DFT results

Within DFT (r2SCAN), tetragonal P42/nmc Hf₀.₅Zr₀.₅O₂ with Ba substituting 3.12% of the cation sites and charge-compensating vacancies on 1.56% of the O sites (clamped to the polar phase's (001) plane at -2% biaxial strain, in its own lowest orientation, one quasi-random Zr16Hf15BaO63 cell) (remark: the same calculation in r2SCAN+rVV10 missed its lab check; the tetragonal cell is distorted, and is tetragonal only on average) is found to have a film energy relative to the polar orthorhombic phase (Pca2_1) film of 43.7 meV per formula unit.
polar orthorhombic ZrO₂ (S.G. 29, Pca21), 3.12% O site vacancies, uncompensated (clamped to the polar phase's (111) plane at 0% biaxial strain, in its own lowest orientation, Zr32O62 cell) was studied in DFT-PBEsol (remark: not checked against measurements), where its film energy relative to the polar orthorhombic phase (Pca2_1) film equals 0.0 meV per formula unit.
Sc-substituted Pbca Hf₀.₅Zr₀.₅O₂ (antipolar orthorhombic), Sc/(all cations) = 12.5%, compensating O vacancy site fraction = 3.12% (clamped to the polar phase's (111) plane at +2% biaxial strain, in its own lowest orientation, one quasi-random Hf14Zr14Sc4O62 cell) was studied in DFT (LDA) (remark: not checked against measurements; the polar phase is strongly distorted), where its film energy relative to the polar orthorhombic phase (Pca2_1) film equals -6.4 meV per formula unit.
Within DFT-PBEsol, tetragonal P42/nmc HfO₂ with Sr substituting 6.25% of the cation sites and charge-compensating vacancies on 3.12% of the O sites (clamped to the polar phase's (111) plane at +2% biaxial strain, in its own lowest orientation, one quasi-random Hf30Sr2O62 cell) (remark: the same calculation in r2SCAN+rVV10 missed its lab check; the polar phase is strongly distorted; the tetragonal cell is distorted, and is tetragonal only on average) is found to have a film energy relative to the polar orthorhombic phase (Pca2_1) film of -14.5 meV per formula unit.
strontium-doped Hf₀.₅Zr₀.₅O₂, monoclinic P21/c polymorph, 3.12% cation-site substitution, 1.56% of O sites vacant as compensation (clamped to the polar phase's (001) plane at -2% biaxial strain, in its own lowest orientation, one quasi-random Zr16Hf15SrO63 cell) was studied in r²SCAN+rVV10 (remark: not checked against measurements), where its film energy relative to the polar orthorhombic phase (Pca2_1) film equals -15.4 meV per formula unit.
Within DFT (r2SCAN), tetragonal P42/nmc HfO₂ with Sc substituting 12.5% of the cation sites and charge-compensating vacancies on 3.12% of the O sites (clamped to the polar phase's (111) plane at 0% biaxial strain, in its own lowest orientation, one quasi-random Hf28Sc4O62 cell) (remark: the same calculation in r2SCAN+rVV10 missed its lab check; the tetragonal cell is distorted, and is tetragonal only on average) is found to have a film energy relative to the polar orthorhombic phase (Pca2_1) film of 17.0 meV per formula unit.
Y,Nb-codoped polar orthorhombic HfO₂ (Pca2₁) with 6.25% Y and 6.25% Nb on the cation sites (clamped to the polar phase's (001) plane at -2% biaxial strain, in its own lowest orientation, one quasi-random Hf28Y2Nb2O64 cell) was studied in r²SCAN+rVV10 (remark: not checked against measurements), where its film energy relative to the polar orthorhombic phase (Pca2_1) film equals -23.3 meV per formula unit.
antipolar orthorhombic (Pbca) ZrO2 with Ca on 6.25% of the cation sites and compensating vacancies on 3.12% of the O sites (clamped to the polar phase's (111) plane at 0% biaxial strain, in its own lowest orientation, one quasi-random Zr30Ca2O62 cell) was studied in DFT (r2SCAN) (remark: not checked against measurements; the polar phase is strongly distorted), where its film energy relative to the polar orthorhombic phase (Pca2_1) film equals -10.5 meV per formula unit.